Formula & Symmetry & Case & Functional & Result \\
\hline
orthorhombic zirconium mononitride & Immm & hafnium on the zirconium site, doped with 6.25% hafnium and biaxially strained by +3% in the (110) plane & GGA-PBEsol & lattice parameter along the a axis 3.152 Å; b 3.315 Å; cell length c 4.689 Å; mean distance between the dopant and its 6 nearest neighbours 2.273 Å; relative change in mean atomic volume -0.052 % \\
MnFeTe2 & P-3m1 & - & GGA-PBE & lattice parameter along the a axis 4.146 Å; cell length c 5.327 Å; theoretical density 7.662 g cm⁻³; mean nearest-neighbour distance 2.669 Å; minimum distance between any two atoms 2.664 Å \\